Simulation summary

1. NiPt, (100) film, about 9 Å thick ({111} on the underlying cubic axes), with Pd for the outermost Pt: BLYP net magnetic moment μ 0.54 μB per atom